Calculated properties

crystal  space group  system  theory  result
Hf3MnPd12  P4/mmm  +3% shear strain between [001] and [110]  HSE06  D(E) averaged from about 0.4 eV below to about 0.4 eV above E_F 0.188 states/eV per atom; spin polarisation in the vicinity of the Fermi level 1.64 %; elastic strain energy 4.531 meV/atom; shearing stress 3.072 GPa
trigonal La₃TiAl₂O₉  P-3m1, #164  at p = 3 GPa  r²SCAN  D(E) averaged from about 0.4 eV below to about 0.4 eV above E_F 0.235 states/eV per atom; spin polarisation in the vicinity of the Fermi level 80.74 %; largest atomic spin magnetic moment 0.699 Bohr magnetons
monoclinic Ti₆TaAl₅  P2/m, #10  -  WC  D(E) averaged from about 0.4 eV below to about 0.4 eV above E_F 0.843 states/eV per atom
monoclinic Mn₃Co₂IrSi₆  C2/m, #12  -  AM05  D(E) averaged from about 0.4 eV below to about 0.4 eV above E_F 0.427 states/eV per atom
Cu2CoGaSe4  Fmm2  spins parallel  PBEsol  D(E) averaged from about 0.4 eV below to about 0.4 eV above E_F 0.535 states/eV per atom; spin polarisation in the vicinity of the Fermi level -6.71 %; largest atomic spin magnetic moment 1.804 Bohr magnetons
Pd2TeSe3  Pc  +0.75% biaxial strain in the (010) plane  rev-vdW-DF2  D(E) averaged from about 0.4 eV below to about 0.4 eV above E_F 0.580 states/eV per atom; elastic strain energy 0.521 meV/atom; direction-averaged in-plane stress σ_ip (positive for tension) 0.660 GPa
trigonal Ga₂NSb  P3m1, #156  -  r²SCAN  D(E) averaged from about 0.4 eV below to about 0.4 eV above E_F 0.254 states/eV per atom
monoclinic CrPt₅  Pm, #6  +1.2% [010] uniaxial strain  HSE06  D(E) averaged from about 0.4 eV below to about 0.4 eV above E_F 0.602 states/eV per atom; largest atomic spin magnetic moment 3.473 Bohr magnetons; elastic strain energy 2.465 meV/atom; stress along the uniaxial loading direction (positive for tension) 4.245 GPa
TiNbMoCu  Pmmm  +1.5% biaxial strain in the (001) plane  LAK  D(E) averaged from about 0.4 eV below to about 0.4 eV above E_F 0.833 states/eV per atom
monoclinic W₃Hf₂Ta₃C₈  P2/m, #10  -  vdW-DF2  D(E) averaged from about 0.4 eV below to about 0.4 eV above E_F 0.314 states/eV per atom
trigonal NbMoSe₄  P-3m1, #164  -  HSE06+D3(BJ)  D(E) averaged from about 0.4 eV below to about 0.4 eV above E_F 0.307 states/eV per atom
triclinic C₁₄H₁₀N₄Te₄  P-1, #2  at p = 1 GPa  HSE06+D3(BJ)  D(E) averaged from about 0.4 eV below to about 0.4 eV above E_F 0.106 states/eV per atom
orthorhombic Ir₆Al₅Si  Cmmm, #65  -  BLYP  D(E) averaged from about 0.4 eV below to about 0.4 eV above E_F 0.474 states/eV per atom
Rh6SnPb  C2/m  C2/m order  PBEsol  D(E) averaged from about 0.4 eV below to about 0.4 eV above E_F 1.100 states/eV per atom; energy difference ΔE with respect to the Cmmm ordered configuration -2.013 meV/atom
Fe5Co5PtNi  Imm2  -1% biaxial strain in the (001) plane  PBEsol  D(E) averaged from about 0.4 eV below to about 0.4 eV above E_F 0.874 states/eV per atom; spin polarisation in the vicinity of the Fermi level -57.57 %; largest atomic spin magnetic moment 2.877 Bohr magnetons; elastic strain energy 0.738 meV/atom; direction-averaged in-plane stress σ_ip (positive for tension) -0.964 GPa
cubic Ir₂₁B₆Sn₂  Fm-3m, #225  -  r²SCAN  D(E) averaged from about 0.4 eV below to about 0.4 eV above E_F 0.632 states/eV per atom